Task: estimate the RPBE result for WC in P-6m2 (WC-type structure, in compression along [2-1-10], other stresses relaxed).
Answer: true compressive stress (at 0.8% compressive strain) 4.88 GPa, true compressive stress (at 2% compressive strain) 12.8 GPa, true compressive stress (at 4% compressive strain) 27.7 GPa, true compressive stress (at 6% compressive strain) 44.7 GPa, true compressive stress (at 8% compressive strain) 64.5 GPa and true compressive stress (at 10% compressive strain) 87.3 GPa